trigonal Bi4As2Se3 (#164) by HSE06 (remark: without spin-orbit coupling) → theoretical band-gap energy 0.7 eV